Calculated properties

| Formula | Symmetry | Method | Remark | Energy of formation [eV per atom] |
|---|---|---|---|---|
| LaLuO3 | P63/mmc | WC | doubtful: it includes the strain energy of another functional's geometry | -3.61 |
| Mg2Zn3O5 | C2 | HSE06 hybrid DFT | - | -2.00 |
| LaAu3Al3 | Pmmn | PET-OMat-S (machine-learned potential) | - | -0.70 |
| BiRhBr6 | C2 | r2SCAN+rVV10 | doubtful: it includes the strain energy of another functional's geometry | -0.88 |